Calculated properties

At the r²SCAN level, SrAu2ZnSi in #119 shows a stiffness matrix element C11 of 139 GPa, a stiffness matrix element C12 of 37.5 GPa, a stiffness matrix element C13 of 70.0 GPa, a stiffness matrix element C33 of 104 GPa, a stiffness matrix element C44 of 29.4 GPa and a stiffness matrix element C66 of 6.2 GPa. According to HSE, YFe2O4 in #12 has a size of the largest magnetic moment inside any iron atomic sphere of 3.87 μ_B and a size of the largest magnetic moment inside any oxygen atomic sphere of 0.21 μ_B. At the r²SCAN level, V7Fe6 in #166 shows a local magnetic moment on Fe of 1.92 μ_B. According to r2SCAN+rVV10, FrCu3S2 in #164 has a calculated band-gap energy of 1.68 eV.